single hydrogen atom on the (111) face of copper by r²SCAN+rVV10 (remark: not checked against measurements) => adatom adsorption energy, E_ads = E(slab+atom) − E(slab) − E(atom) -2.658 eV
W self-adatom on W(110) with 25 at.% Mn in the outermost layer by DFT-PBEsol (remark: the same calculation in r2SCAN+rVV10 missed its lab check on metal adatoms; the added element's arrangement is assumed) => adatom adsorption energy, E_ads = E(slab+atom) − E(slab) − E(atom) -8.058 eV
a single Ru adatom on Mo(110) with Pb in a quarter of its top layer by RPBE (remark: the same calculation in r2SCAN+rVV10 missed its lab check on metal adatoms; the adatom is metastable, as it's lower once it enters or rearranges the surface; the added element's arrangement is assumed) => adatom adsorption energy, E_ads = E(slab+atom) − E(slab) − E(atom) -4.900 eV
single Co adatom on the Ru_0.75Si_0.25 top layer of Ru(0001) by r²SCAN+rVV10 (remark: this method missed its lab check on metal adatoms; the slab's magnetism may be an artefact; the added element's arrangement is assumed) => adatom adsorption energy, E_ads = E(slab+atom) − E(slab) − E(atom) -3.789 eV
single Mo adatom on the Co_0.75W_0.25 top layer of Co(0001) by RPBE (remark: the same calculation in r2SCAN+rVV10 missed its lab check on metal adatoms; the added element's arrangement is assumed) => adatom adsorption energy, E_ads = E(slab+atom) − E(slab) − E(atom) -4.258 eV
a single Cu adatom on Ta(110) with Ni in a quarter of its top layer by RPBE (remark: the same calculation in r2SCAN+rVV10 missed its lab check on metal adatoms; the added element's arrangement is assumed) => adatom adsorption energy, E_ads = E(slab+atom) − E(slab) − E(atom) -3.103 eV
W monomer on bare TiN(100) by r²SCAN+rVV10 (remark: this method missed its lab check on metal adatoms; the program warned about an electronic state) => adatom adsorption energy, E_ads = E(slab+atom) − E(slab) − E(atom) -3.272 eV
a single N adatom on bare AlN(10-10) by DFT-PBEsol (remark: not checked against measurements) => adatom adsorption energy, E_ads = E(slab+atom) − E(slab) − E(atom) -3.108 eV
single titanium atom on the (111) face of platinum by DFT-PBEsol (remark: the same calculation in r2SCAN+rVV10 missed its lab check on metal adatoms) => adatom adsorption energy, E_ads = E(slab+atom) − E(slab) − E(atom) -7.357 eV
Rh/Rh(100), single adatom by RPBE (remark: the same calculation in r2SCAN+rVV10 missed its lab check on metal adatoms) => adatom adsorption energy, E_ads = E(slab+atom) − E(slab) − E(atom) -4.318 eV
a single Cu adatom on two layers of pseudomorphic Cu on Ir(111) by DFT-PBEsol (remark: the same calculation in r2SCAN+rVV10 missed its lab check on metal adatoms; the added element's arrangement is assumed) => adatom adsorption energy, E_ads = E(slab+atom) − E(slab) − E(atom) -3.126 eV